## reaction Ir(C2H4)2(acac)(g) + 3 (CH3)2NNH2(g) → Ir(s) + 3 CH3NCH2(g) + 2 C2H4(g) + 3 HCN(g) + 2 CO(g) + 13/2 H2(g), acac: acetylacetonate
ωB97M(2) with measured sublimation enthalpies results
remark: the same calculation in ωB97M-V missed its lab check
reaction enthalpy ΔH at T = 298 K: 6.32 eV

## reaction SiF$_{2}$I$_{2}$* → SiF$_{2}$I* + I* on Ru/Si-terminated CsCl-type RuSi(110)
RPBE//rev-vdW-DF2 results
remark: an adsorbed state has a lower form, perhaps behind a barrier; it probably has a faster way to split; the reactant is unbound in this method, so this means little
forward barrier E$_{a}$,fwd, referenced to the adsorbed reactant: 0.25 eV

## CH$_{3}$O(ads) → HCHO(ads) + H(ads) on Ni-terminated δ-Ni$_{2}$Si(100) (axes b < a < c)
rev-vdW-DF2 results
C-H bond length in the transition state (breaking bond): 1.74 Å
ν$_{imag}$ of the transition state (magnitude, slab frozen): 574 1/cm
net Bader charge of the adsorbate at the transition state: -0.88 e
ZPE(TS) − ZPE(reactant state): -0.16 eV

## p(2×2) asymmetric-dimer reconstruction of clean Si(100), Si atom (bonded to 3 H and N) of intact adsorbed SiH3(NEt2), coverage 0.85 × 10¹⁴ cm⁻²
PBEsol ΔSCF on r2SCAN+rVV10 geometries results
remark: not checked against measurements; at best metastable, as a reacted form is lower
core-level Si 2p3/2 binding-energy shift (relative to Si bonded to 3 H and N in gaseous SiH3(NEt2)): -0.46 eV